MgTe (11-20) with a RbLaO2 (10-14) overlayer was studied in r2SCAN+rVV10, where its W_sep equals 0.812 J/m2, its shortest film–substrate distance equals 1.96 Å and its interface dipole equals -2.97 eV.
Within r2SCAN+rVV10, BaTe (100) with a cubic CuI (110) overlayer, fit 2 is found to have a W_sep of 0.391 J/m2, a shortest film–substrate distance of 2.46 Å and an interface dipole of 1.16 eV.
Within HSE06+SOC, the InGaAs (25% In)/GaPSb (50% Sb) heterojunction (substrate: In0.25Ga0.75As(001)) is found to have a conduction-band edge of GaP0.5Sb0.5 above that of In0.25Ga0.75As of 0.668 eV, a valence-band edge of In0.25Ga0.75As above that of GaP0.5Sb0.5 of -0.240 eV, a computed Eg(In0.25Ga0.75As) of 0.883 eV and a computed Eg(GaP0.5Sb0.5) of 1.31 eV.
Within r2SCAN+rVV10 with HSE06 band edges, AgIn5Se8 (001) on top of Ge (100) is found to have a valence-band edge of AgIn5Se8 above that of Ge of -1.29 eV and a conduction-band edge of AgIn5Se8 above that of Ge of -0.782 eV.
Within r2SCAN+rVV10, TiC (100) with a Nb3Al2C (100) overlayer is found to have a W_sep of 3.56 J/m2, a shortest film–substrate distance of 1.43 Å and a contact potential difference Φ(Nb3Al2C) − Φ(TiC) of -0.464 eV.
Within r2SCAN+rVV10, CuGaSe2 (101) with a CaNb2O4 (100) overlayer is found to have a W_sep of 0.992 J/m2, a shortest film–substrate distance of 2.60 Å and an interface dipole of -0.769 eV.
Ba3MgNb2O9 (11-20) with a LaNi2 (110) overlayer was studied in r2SCAN+rVV10 (remark: this method failed a lab check: work of separation), where its W_sep equals 1.80 J/m2.
Within r2SCAN+rVV10 with HSE06 band edges, Mo0.5W0.5Te2 on GaTe is found to have a conduction-band edge of Mo0.5W0.5Te2 above that of GaTe of -0.0865 eV.